First-principles data

With one-shot HSE06 on r²SCAN+rVV10 orbitals and geometries, we obtain for a freestanding (001)-oriented ZrO<sub>2</sub> thin film 6 cation layers thick, cut from the ferroelectric orthorhombic Pca2_1 phase (polar axis: c, positive face: 2 F⁻ added per cell, negative face: 2 × (O → F) per cell, cell area: 27 Å², face labels: by as-cut polarization) (remark: not checked against measurements; the film left that phase as it relaxed, and what it became depends on the search; rough, as the bare film leaves this phase) a reaction energy per pair of surface charges added to the bare film, consuming HF and releasing H<sub>2</sub>O (negative = favorable) of -2.633 eV.

Calculations on a free-standing (011) film of 8 cation layers cut from polar orthorhombic (Pca21) HfO2 (polar axis c, 1×2 cell, with 1 × (F⁻ added on the positive face and O replaced by F on the negative face) per 74 Å² cell) with PBEsol on r²SCAN+rVV10 geometries (remark: not checked against measurements; includes the effect of the field from its faces' net charge; the bare film is only metastable) yield a reaction energy per pair of surface charges added to the bare film, consuming HF and releasing H<sub>2</sub>O (negative = favorable) of -4.391 eV.